Calculated properties

1. HfGeF8 [C2/c]: r2SCAN heat of formation -3.3 eV per atom
2. Fr2CsYBr6 [I4/m]: r2SCAN+rVV10 heat of formation -2.1 eV per atom
3. WTi2Si6 [C222, no. 21]: r2SCAN heat of formation -0.5 eV per atom
4. wolframite-type iron orthoniobate: PBE heat of formation -2.0 eV per atom
5. FeNd2RaO5 [I4/mcm, no. 140]: r2SCAN+U heat of formation -3.0 eV per atom
6. Eu2HF3 [Pmn21, no. 31]: r2SCAN heat of formation -3.2 eV per atom
7. TaLuSr2O6 [P21/c, no. 14]: r2SCAN heat of formation -3.4 eV per atom
8. ScMoI2Cl4 [Pmma]: r2SCAN+U heat of formation -1.5 eV per atom
9. Hf2BrCl5 [Amm2], no spin: r2SCAN+rVV10 heat of formation -1.9 eV per atom
10. AlK2H5 [P4/mmm, no. 123]: HSE06 heat of formation -0.3 eV per atom
11. Ir2Sr2K2O9 [P-3m1, no. 164]: r2SCAN heat of formation -1.7 eV per atom
12. Mo5Si3C [P63/mcm]: PBE heat of formation -0.3 eV per atom